First-principles data

Task: estimate the GGA-PBEsol result for hexagonal FeNbAs2Cl2 (space group #187) (without spin polarization) (remark: doubtful: it includes the strain energy of another functional's geometry).
Answer: relative energy vs. the run started from ferromagnetic order 0.45 meV per Fe atom

Task: estimate the LDA+U result for BiFeO3 (space group R3c) (spins alternating (0001) planes) (remark: doubtful: it includes the strain energy of another functional's geometry).
Answer: relative energy vs. the run started from ferromagnetic order -297.0 meV per Fe atom

Q: What does r2SCAN meta-GGA give for monoclinic Fe3Se4 (space group #12) (without spin polarization) (remark: doubtful: it includes the strain energy of another functional's geometry)?
A: The relative energy vs. the run started from ferromagnetic order is 208.6 meV per Fe atom.

Q: What does PW91 give for Fe3Sn (space group P63/mmc) (no spin) (remark: doubtful: it includes the strain energy of another functional's geometry)?
A: The relative energy vs. the run started from ferromagnetic order is 452.5 meV per Fe atom.

Q: What does GGA-PBEsol give for Fe3GaB (space group Pm-3m) (no spin)?
A: The relative energy vs. the run started from ferromagnetic order is 162.5 meV per Fe atom.